Simulation summary

Q: What does PBEsol give for the point defect Pt_i in 4H-SiC (4H, neutral charge state) (remark: from a small supercell, whose images affect the defect strongly)?
A: The d(Pt–Si) for the 4th nearest Si atom is 2.49 angstrom and the k_stretch(Pt–Si) for the 4th nearest Si is 4.7 eV/Å².